{"formula": "HfSi₂(1 1 0) surface", "sg": "Cmcm", "case": "C49 structure, axes c < a < b, 17.7 Å slab, relaxed in the 1×1 cell, cut between atomic planes 0.70 Å apart, with Si outermost on both sides, on one of the slab's two faces, for the Hf atom 0.53 Å below the outermost atom", "xc": "DFT-r2SCAN", "remark": "r2SCAN probably overstates the clean faces' magnetism; may depend on the slab's thickness; the slab may have begun to change phase, so it may depend on the thickness", "vertical shift from the bulk lattice site (positive towards the vacuum) [Å]": -0.10, "lateral displacement relative to the bulk-terminated position [Å]": 0.05, "partial charge from Bader analysis [e]": 1.19, "shortest hafnium-silicon distance [Å]": 2.614, "site-resolved magnetic moment [μB]": 0.27}